DFT results

gaseous Mo(CO)5(PH3)⁻ (doublet, in loosely held pieces, anion of: pentacarbonyl(phosphine)molybdenum) was studied in ωB97X-D3(BJ), where its net Hirshfeld charge on the Mo atom equals 0.13 e and its Hirshfeld atomic spin population of molybdenum equals 0.26.